LaY (R3m), -1.5% biaxial strain in the (0001) plane | r2SCAN | atomic volume 34.4 Å³/atom
Nb2TaCN2 (Immm, #71), ε_[010] = +0.5%, uniaxial | PET-OMAD-S (machine-learned potential) | atomic volume 10.8 Å³/atom
CaLaTa2O6 (Fm-3m) | MACE-MPA-0 (machine-learned potential) | atomic volume 13.2 Å³/atom
CoPdGe2 (Pmn21), +3% uniaxial strain along [100] | PET-MAD-S 1.6 (machine-learned potential) | atomic volume 14.6 Å³/atom